Q: What does r2SCAN+rVV10 give for cubic La4SeS3 (space group #221)?
A: The volume is 26.0 A^3/atom.

Task: estimate the r2SCAN result for cubic TiCoRhSi (space group #216).
Answer: volume 12.9 A^3/atom

Q: What does r2SCAN give for orthorhombic ZrTi2S (space group #63)?
A: The volume is 16.4 A^3/atom.

Q: What does r2SCAN+rVV10 give for hexagonal Ba4PdCuZn2 (space group #187)?
A: The volume is 36.5 A^3/atom.

Q: What does r2SCAN give for CuCr4Se8 (space group F-43m)?
A: The volume is 20.6 A^3/atom.

Q: What does r2SCAN give for tetragonal Tc2Al (space group #139)?
A: The volume is 13.9 A^3/atom.

Task: estimate the r2SCAN+rVV10 result for triclinic C20H20Cl14Hg3N4 (space group #2).
Answer: volume 14.4 A^3/atom

Task: estimate the r2SCAN result for orthorhombic LaYIr2Ge4 (space group #71).
Answer: volume 19.7 A^3/atom

Q: What does r2SCAN+rVV10 give for monoclinic Tl3SmHo2S6 (space group #12)?
A: The volume is 25.9 A^3/atom.

Q: What does r2SCAN+rVV10 give for Na3TlAt4 (space group Cmmm)?
A: The volume is 38.1 A^3/atom.

Task: estimate the r2SCAN result for cubic LiTaOsGe (space group #216).
Answer: volume 14.3 A^3/atom

Q: What does r2SCAN+rVV10 give for monoclinic KNbOBr2Cl2 (space group #5)?
A: The volume is 25.5 A^3/atom.